Computed values

Task: estimate the PBEsol result for CaIn [Pm-3m] (r²SCAN geometry) (remark: the lattice has imaginary phonons at 295 K in one or more functionals).
Answer: ⟨v_F⟩ 9.56 ×10⁵ m/s

Task: estimate the rev-vdW-DF2 result for the reaction CHNH* → HCN* + H* on Ni(111) (remark: not checked against measurements).
Answer: surface reaction energy ΔE, each adsorbate in its own cell -0.24 eV

Q: What does r²SCAN + Boltzmann transport with a constant mean free path give for Ir3Ge7 [Im-3m] (r²SCAN geometry) (remark: this method missed its lab check)?
A: The low-field ordinary Hall constant at 295 K (positive if hole-like) is 130 ×10⁻¹⁰ m³/C.

Task: estimate the LAK on r²SCAN geometries result for an O atom (bonded to 1 Ga and 3 Zn; 3.47 Å from the defect) at interstitial H (charge -1; as a hydroxyl; nearest metals Zn at 2.4 Å, Ga at 2.4 Å, Ga at 2.5 Å, In at 2.7 Å and Zn at 2.7 Å) in a-InGaZnO4 (cooling rate 270 K/ps) (remark: such values missed their lab check; a learned potential made the glass; the structure isn't a minimum in HSE06; it may ionize in a larger cell; metals trap two of the electrons, and in HSE06 such forms are almost never as stable as charge +1).
Answer: ¹⁷O NMR quadrupolar coupling parameter C_Q 2.03 MHz

Task: estimate the B2GP-PLYP-D3(BJ)//ωB97X-D3(BJ) result for the gas-phase dissociative ionization e⁻ + RhCp(CO)(py) → RhCp(py)⁺ (rearranged) + CO + 2 e⁻ (py: pyridine) (remark: not checked against measurements).
Answer: E_th (thermochemical, 0 K) 7.94 eV

Task: estimate the rev-vdW-DF2 result for a parallel bilayer of MoSi2N4 midway between AbBcBbA BcCaCcB and AbBcBbA CaAbAaC stacking (site order: bottom to top, uppercase = anion) (remark: not checked against measurements; sensitive to the choice of valence shells).
Answer: energy relative to AbBcBbA BcCaCcB stacking 11.37 meV per unit cell and interlayer separation measured between the facing planes of atoms 3.078 Å

Q: What does one-shot HSE06 on r²SCAN+rVV10 orbitals and geometries give for an unsupported orthorhombic GeO2(100) film (α-PbO2 type, Pbcn, 5 cation layers) (Miller indices referred to a 4.3 × 5.3 × 4.8 Å cell, clean surface) (remark: not checked against measurements)?
A: The surface energy (mean of both faces) is 1.6 J m-2, the energy relative to bulk rutile (P42/mnm) is 636.1 meV per cation and the excess energy of the underlying bulk polymorph over bulk rutile (P42/mnm) is 115 meV per cation.

Q: What does RPBE on r²SCAN geometries give for Sn substituting for Rh at an intrinsic stacking fault (ISF) on (111) in Rh [Fm-3m] (remark: not checked against measurements)?
A: The ΔE_seg (site adjacent to the fault plane, nearest position, negative = segregation favored) is -0.096 eV.

Q: What does r²SCAN+rVV10 give for one NO molecule in hydrogenated amorphous silicon carbonitride (a-SiCN:H, 39 at.% H, Si36N22C28H54 cell) (at one cell's bottleneck, in a ring of 13 Si, 10 C and 3 N atoms, centred 1.89 Å from the nearest atom of the undisturbed glass, closest contact N to H 2.14 Å, at the transition state) (remark: the glass is a bond-switching model; the search can miss sites where the gas takes an electron or reacts)?
A: The guest harm. vib. freq. (highest, glass fixed) is 1950 cm^-1, the harmonic vibrational frequency of the guest's 2nd highest mode with the glass atoms frozen is 220 cm^-1, the ω_harm of the guest (3rd highest mode, fixed host) is 170 cm^-1, the 4th highest harmonic eigenfrequency of the guest with the glass immobilised is 150 cm^-1 and the 5th highest harmonic eigenfrequency of the guest with the glass immobilised is 110 cm^-1.

Task: estimate the r²SCAN ΔSCF on r²SCAN+rVV10 geometries result for a C atom (in C4H12HfO4; bonded to 3 H and O; C-O 1.40 Å; one of 3 alike) of reacted Hf(OMe)4 (inserted into a surface Ge-Si bond) on H-terminated Si0.5Ge0.5(100)-(2×1) (one H per dimer atom) (adsorbate coverage of 0.82 per nm²) (remark: its lab check passed, but had no case like this; one random arrangement of the alloy; other products may be lower).
Answer: binding energy E_b of the carbon 1s level with respect to the vacuum level of the surface without adsorbates (calibrated to one measured line) 291.20 eV

Q: What does r²SCAN-D4//ωB97X-D3(BJ) give for the gas-phase ligand exchange Cu(iPr-amd) + Al(CH3)2Cl → CuCl + Al(iPr-amd)(CH3)2 (iPr-amd: N,N'-diisopropylacetamidinate) (remark: not checked against measurements)?
A: The ΔH_rxn at 298 K is -86.8 kJ mol⁻¹.

Task: estimate the transition-state theory on r²SCAN+rVV10 result for a single Mo adatom at an A step (with a square microfacet) of Cu(111) (remark: this method missed its lab check on barriers; the adatom is metastable, as it's lower once it enters or rearranges the surface; only a scale, as the barrier is under 3 kT).
Answer: terrace diffusion hop rate per path at 25 °C 1.9e+11 s⁻¹, terrace diffusion hop rate per path at 100 °C 2.7e+11 s⁻¹, terrace diffusion hop rate per path at 250 °C 4e+11 s⁻¹ and terrace diffusion hop rate per path at 400 °C 5e+11 s⁻¹

Q: What does r2SCAN give for an O atom (bonded to 2 In and 1 Ga at 1.88 to 2.12 Å) in amorphous In-Ga oxide (In:Ga = 1:1) (defect-free, quenched sample 1) (remark: such values missed their lab check; a learned potential made the glass)?
A: The ¹⁷O NMR quadrupolar coupling parameter C_Q is 5.92 MHz and the η_Q is 0.39.

Q: What does r²SCAN+rVV10 give for the reaction [C4H10N]* + MoCl5 → Cl* + [C4H10N]MoCl4 at a full inhibitor layer of butylamine (bound by BuNH2 → C4H10N* + ½ H2; 5.9 per nm²) on Mo (110), bare (lateral cell area: 1.54 nm²) (remark: not checked against measurements)?
A: The reaction energy from the separated reactants to the adsorbed products is -1.55 eV and the reaction energy including product desorption, relative to the separated reactants is -0.02 eV.

Task: estimate the optB88-vdW//rev-vdW-DF2 result for surface decomposition of AlHCl2* to AlHCl* + Cl* on the Al termination of θ-CuAl2(001) (remark: this method puts whole depositions too far uphill).
Answer: surface reaction energy ΔE, each adsorbate in its own cell -0.02 eV

Task: estimate the B3LYP-D4/C-PCM result for the third transition state in the aqueous cleavage of the Si-N bond of Si(NH2)F2-NH2 (a cluster model of silicon nitride) by F⁻ (3 further explicit waters, etchant at 1 mol/L, associative path; at this point: 2 H transfers).
Answer: length of the Si–N bond to the leaving group 1.791 Å and imaginary frequency magnitude 601 cm^-1

Q: What does transition-state theory on HSE06-D3(BJ) on r²SCAN+rVV10 geometries give for a single H2S molecule on a pristine freestanding hexagonal SiO2 bilayer (remark: not checked against measurements; rough, by a factor of ten or more; no tunnelling)?
A: The log10 of the through-sheet barrier-crossing rate (s⁻¹ per pore, from the gas phase at 1 bar, 25 °C) is -31.6 and the log10 of the through-sheet barrier-crossing rate (s⁻¹ per pore, from the gas phase at 1 bar, 400 °C) is -11.7.

Task: estimate the r²SCAN with HSE06 band edges result for a Co-on-Ga substitution (CoGa) in 3C-GaP (remark: this method missed its lab check on levels).
Answer: zero-phonon line energy E_ZPL for capture of a hole by the defect with charge -2 1.93 eV, reorganization energy for hole capture by the q = -2 defect 0.22 eV, average phonon energy for hole capture in charge state -2 28 meV, Huang–Rhys factor S (lower bound, hole capture, q = -2) 7.8, classical hole capture barrier from the configuration coordinate diagram (initial charge -2) 3.42 eV and PL FWHM (300 K, hole capture, initial charge -2) 0.26 eV

Task: estimate the optB88-vdW//rev-vdW-DF2 result for cleavage of oxygen from surface-bound MoOCl, with MoCl and O both staying adsorbed, on tetragonal MoSi2(112) terminated by silicon (remark: this method puts whole depositions too far uphill).
Answer: surface reaction energy ΔE, each adsorbate in its own cell -0.08 eV

Task: estimate the HSE06 result for a Mg-on-Si substitution (MgSi) in 4H-SiC [P6_3mc] (4H polytype, charge 0, spin 1, on the quasi-cubic site of Si, about Cs symmetry, nucleus: C with 3 Si at 1.84 to 1.85 Å and 1 Mg at 2.11 Å, 3.47 Å from the atom with the most spin, mean of 2 alike).
Answer: ¹³C hyperfine A-tensor eigenvalue closest to zero 0.10 MHz, ¹³C hyperfine principal value A_2 (intermediate in magnitude) -1.67 MHz, principal ¹³C hyperfine coupling constant of largest magnitude 52.8 MHz and core-polarization contribution to the ¹³C isotropic hyperfine coupling constant -21.5 MHz

Task: estimate the LAK on r²SCAN geometries result for ZnO (P63mc) with Si on 1.39% of the Zn sites (5.9×10²⁰ cm⁻³) (periodic array of neutral dopants, at the undoped r2SCAN lattice, no spin-orbit coupling) (remark: not checked against measurements).
Answer: E_F − E_C (rigid-band approximation, undoped host at the same electron concentration) 1.181 eV and density of states at the Fermi energy for a rigid-band model of the pristine host with equal electron density 2e+21 per eV per cm³

Q: What does ωB97M-V/SMD//B3LYP-D4 give for the aqueous cleavage of the Si-O bond of SiH-O at a corner of the cage Si4O6, whose other corners bear H (a cluster model of hydrogen silsesquioxane) by HF with H3O⁺ (explicit solvation by 3 extra waters, 1 molar etchant in preassociated form, associative channel) (remark: this method missed its lab check; in ωB97M-V/SMD it lies below a neighboring minimum, so is no barrier from that side)?
A: The free energy of the second transition state (Si–O bond breaking and 2 hydrogen transfers) with respect to the isolated reactants at 25 °C is 33.6 kJ mol⁻¹.

Task: estimate the HSE06 ΔSCF on r²SCAN geometries result for an In atom (neighbours O at 2.12, 2.15, 2.15 and 2.26 Å; H at 1.79 Å; nearest metal Ga at 3.08 Å; 1.79 Å from the defect) at an O vacancy holding one H (charge +1; as H on metal; the missing O was bonded to 4 In; nearest metals In at 2.0 Å, In at 2.3 Å, In at 2.6 Å, In at 2.6 Å and In at 3.5 Å) in non-crystalline In–Ga–Zn oxide with [In]:[Ga]:[Zn] = 4:1:1 (remark: not checked against measurements; a learned potential made the glass; without the cell's charged background, about 0.2 eV higher per unit of positive charge).
Answer: In 3d BE shift vs. mean In BE of the defect-free film 0.08 eV

Q: What does scalar-relativistic r²SCAN give for a two-atom system of uncharged Na and Y in free space (lowest state found, referenced to the free atoms) (remark: not checked against measurements)?
A: The E_int at R = 1.8 Å is 4.854 eV, the E_int at R = 2 Å is 2.488 eV, the E_int at R = 2.2 Å is 1.245 eV, the E_int at R = 2.4 Å is 0.546 eV, the E_int at R = 2.6 Å is 0.153 eV and the E_int at R = 2.8 Å is -0.041 eV.